We ran HISS on a Si dangling bond (backed by three C) near the interface of Al2O3 on 4H-SiC(0001) (0.8 Å into the 4H-SiC from interface 1, the Si face, (0001), of 4H-SiC against Al2O3, total charge +1, reaction: Si-H + H on an anion → bare Si + H2) (remark: one path at one site in one model; the same calculation in HSE06 missed its lab check) and found that its energy of the initial state relative to the neutral dangling bond alone, H2 in the gas and a hole at the valence edge of 4H-SiC is -3.81 eV, its energy of the transition state relative to the neutral dangling bond alone, H2 in the gas and a hole at the valence edge of 4H-SiC is -2.01 eV and its energy of the final state relative to the neutral dangling bond alone, H2 in the gas and a hole at the valence edge of 4H-SiC is -2.10 eV.
When a C dangling bond (backed by three Si, a C adatom over a second-layer C) near the interface of nitrided SiO2 on the polar faces of 4H-SiC (0.5 Å into the amorphous SiO2 from interface 1, the Si face, (0001), of 4H-SiC against nitrided SiO2, total charge +1, reaction: C-H + H in a bond of the channel → bare C + H2) is calculated with DFT-HSE06 (remark: one path at one site in one model; the bonds that change differ from those named; an end point may not be fully relaxed; this method missed its lab check), the energy of the initial state relative to the neutral dangling bond alone, H2 in the gas and a hole at the valence edge of 4H-SiC is -2.43 eV.